{"compound": "ordered CsNa0.5Li0.5Te0.25Se0.75", "space_group": "Fmm2", "method": "r²SCAN", "hole mass (harmonic mean over directions) [m_e]": 1.038, "highest zone-centre vibration of the computed cell [cm⁻¹]": 282.4, "energy of mixing from Cs2NaLiTe2 and Cs2NaLiSe2 in the P-4m2 structure [meV/atom]": 9.488}